DFT results

crystal  symmetry  system  functional  result  measured
ilmenite-type LiNbO$_3$  -  substitutional iridium impurity at the niobium site (IrNb), 1/8 substitution  r2SCAN  lattice constant a 5.197 angstrom; lattice constant c 14.19 angstrom; mean dopant-site bond length (CN = 6) 1.978 angstrom; volumetric strain based on volume per atom -0.706 %  -
TaW2MoSe8  Cm  -  r2SCAN+D3(BJ)  lattice constant a 26.52 angstrom; lattice parameter b 3.341 angstrom; lattice constant c 5.784 angstrom  -
Ti3AuAl2  P4/mmm  -  r2SCAN  lattice constant a 2.842 angstrom; lattice constant c 12.04 angstrom; calculated density 6.735 g/cm^3; mean nearest-neighbor separation 2.818 angstrom; shortest interatomic distance 2.806 angstrom  -
PbBi2S4  R-3m  -  r2SCAN+rVV10  lattice constant a 4.061 angstrom; lattice constant c 38.44 angstrom; calculated density 6.837 g/cm^3; mean nearest-neighbor separation 2.821 angstrom; average interlayer spacing 12.81 angstrom  PbBi2S4 (galenabismuthite, Pnma): density 7.04 g/cm³ (298 K, specific gravity)
Sb$_2$AsS$_2$  C2/m  substitutional nickel impurity at the antimony site (NiSb) (3-fold site), 1/12 substitution  r2SCAN+rVV10  lattice constant a 10.65 angstrom; lattice parameter b 3.935 angstrom; lattice constant c 12.27 angstrom; mean dopant-site bond length (CN = 3) 2.300 angstrom; volumetric strain based on volume per atom -2.969 %  -
D022 TiAl3  I4/mmm  Co substituting for Al (site 1 of 2), 1 in 27  r2SCAN  lattice constant a 3.822 angstrom; lattice constant c 8.522 angstrom; mean dopant-site bond length (CN = 12) 2.779 angstrom; volumetric strain based on volume per atom -0.548 %  -
Ga4Al3N7  R3m  C substituting for N (site 7 of 7), 4.76% C  r2SCAN  lattice constant a 3.145 angstrom; lattice constant c 54.20 angstrom; mean dopant-site bond length (CN = 4) 1.952 angstrom; volumetric strain based on volume per atom 0.525 %  -
PbSn$_2$S$_3$  P$\bar{3}$m1  substitutional indium impurity at the lead site (InPb), 1/4 substitution  PBEsol  lattice constant a 4.056 angstrom; lattice constant c 10.09 angstrom; mean dopant-site bond length (CN = 6) 2.903 angstrom; volumetric strain based on volume per atom -0.991 %  -
CaRuZn  C2/m  substitutional zirconium impurity at the calcium site (ZrCa), 1/12 substitution  r2SCAN  lattice constant a 9.239 angstrom; lattice parameter b 5.400 angstrom; lattice constant c 5.166 angstrom; mean dopant-site bond length (CN = 16) 3.118 angstrom; volumetric strain based on volume per atom -0.905 %  -
PtPd$_{14}$Bi  Amm2  -  r2SCAN  lattice constant a 9.131 angstrom; lattice parameter b 5.666 angstrom; lattice constant c 9.593 angstrom  -
Nb$_6$Zn$_7$  R$\bar{3}$m  -  r2SCAN  lattice constant a 5.049 angstrom; lattice constant c 27.28 angstrom  -
Ti3GeO8  P2  -  HSE06  lattice constant a 4.490 angstrom; lattice parameter b 5.429 angstrom; lattice constant c 4.850 angstrom  -